Computed values

With r²SCAN, we obtain for a neutral Ni vacancy in CoNiSi4 (space group Fddd) (24-atom cell) a density of states within about 0.4 eV of the Fermi level of 0.218 states/eV per atom.
Calculations on a neutral O interstitial in LaHg2 (space group P6/mmm) (under -1% of biaxial strain in the (0001) plane, 36-atom cell) with WC yield a density of states within about 0.4 eV of the Fermi level of 0.660 states/eV per atom.
With r²SCAN, we obtain for Cr_Mo (site 1 of 2) in MoN (space group P6_3/mmc) (substituted fraction x = 1/16) (remark: doubtful) a density of states within about 0.4 eV of the Fermi level of 0.436 states/eV per atom.
With PW91, we obtain for Cu_Co[0] in CoCuAl2 (space group P4/mmm) (simulation box of 32 atoms) a density of states within about 0.4 eV of the Fermi level of 0.401 states/eV per atom, a spin polarisation near the Fermi level of -1.92 % and a largest spin moment on one atom of 0.236 μB.
With PBE+D3(BJ), we obtain for NbMo3S8 (space group P-6m2) (remark: doubtful) a density of states within about 0.4 eV of the Fermi level of 0.187 states/eV per atom.
Calculations on W_Ti in CrTiN2 (space group R-3m) (substituted fraction x = 1/7) with r²SCAN yield a density of states within about 0.4 eV of the Fermi level of 0.327 states/eV per atom, a spin polarisation near the Fermi level of -29.87 %, a net spin moment of the cell of 12.84 μB and a largest spin moment on one atom of 2.215 μB.
With DFT-LDA, we obtain for Ir3Ru (space group Imm2) a density of states within about 0.4 eV of the Fermi level of 1.054 states/eV per atom.
With GGA-PBEsol, we obtain for a neutral Al-on-Co antisite in CoAl (space group C2/m) (36-atom cell) a density of states within about 0.4 eV of the Fermi level of 0.745 states/eV per atom, a spin polarisation near the Fermi level of -10.53 % and a largest spin moment on one atom of 0.387 μB.
With GGA-PBEsol, we obtain for Sb_Si in TiSi (space group Cmmm) (substituted fraction x = 1/16) a density of states within about 0.4 eV of the Fermi level of 0.625 states/eV per atom.
Calculations on Si5C3Ge2 (space group I-4m2) with r²SCAN+rVV10 yield a density of states within about 0.4 eV of the Fermi level of 0.147 states/eV per atom.
Calculations on Au substituting for Zn in NaZnSb (space group P4/nmm) (1 in 8) with r²SCAN yield a density of states within about 0.4 eV of the Fermi level of 0.150 states/eV per atom.
With GGA-PBEsol, we obtain for Ta2NbSi6 (space group C222) a density of states within about 0.4 eV of the Fermi level of 0.316 states/eV per atom.